Simulation summary

formula, symmetry, functional, result
Mo2 N4 Ti1 V1, P3m1, PBEsol, second-order elastic constant C33 774.4 GPa; second-order elastic constant C44 237.1 GPa; Hill-averaged Poisson ratio 0.225; longitudinal wave speed c_L in a polycrystal 9.255 km/s; polycrystalline transverse sound velocity 5.514 km/s; elastic-constant Debye temperature T_D 861.1 K
Sc5 Si1 Te4, I4/m, PBEsol, second-order elastic constant C33 178.5 GPa; second-order elastic constant C44 26.99 GPa; Hill-averaged Poisson ratio 0.270; longitudinal wave speed c_L in a polycrystal 4.723 km/s; polycrystalline transverse sound velocity 2.651 km/s; elastic-constant Debye temperature T_D 306.3 K
Ge1 Ni2 Zn2, P-3m1, PBEsol, second-order elastic constant C33 247.8 GPa; second-order elastic constant C44 56.33 GPa; Hill-averaged Poisson ratio 0.309; longitudinal wave speed c_L in a polycrystal 5.286 km/s; polycrystalline transverse sound velocity 2.780 km/s; elastic-constant Debye temperature T_D 390.4 K
Hg1 Sb4 Sn2 Zn1, I-4, PBEsol, second-order elastic constant C33 64.01 GPa; second-order elastic constant C44 26.63 GPa; Hill-averaged Poisson ratio 0.305
ordered Ba0.5Sr1.5Zn, P4mm, PBEsol, second-order elastic constant C33 30.87 GPa; second-order elastic constant C44 12.62 GPa; Hill-averaged Poisson ratio 0.213; longitudinal wave speed c_L in a polycrystal 3.027 km/s; polycrystalline transverse sound velocity 1.827 km/s; elastic-constant Debye temperature T_D 181.3 K
Ga7AlP2Sb6, R3m, PBEsol, second-order elastic constant C33 116.2 GPa; second-order elastic constant C44 29.56 GPa; Hill-averaged Poisson ratio 0.261; Vickers hardness (empirical model) 4.885 GPa
Ag1 Y5, P4/mmm, r2SCAN, second-order elastic constant C33 58.79 GPa; second-order elastic constant C44 28.92 GPa; Hill-averaged Poisson ratio 0.297; longitudinal wave speed c_L in a polycrystal 3.720 km/s; polycrystalline transverse sound velocity 1.999 km/s; elastic-constant Debye temperature T_D 213.2 K
Cu1 Pd3 Pt2, P4/mmm, PBEsol, second-order elastic constant C33 258.4 GPa; second-order elastic constant C44 93.61 GPa; Hill-averaged Poisson ratio 0.366; longitudinal wave speed c_L in a polycrystal 4.560 km/s; polycrystalline transverse sound velocity 2.096 km/s; elastic-constant Debye temperature T_D 290.6 K